Simulation summary

At the r2SCAN meta-GGA level, a neutral Mn vacancy in Mn3Co8Si5 [Pm-3m] shows a change of the net moment by a vacancy of -6.48 μB.
At the r2SCAN+rVV10 level, a neutral Al vacancy in GaAlTe2 [Cmc21] shows a change of the net moment by a vacancy of 0.00 μB.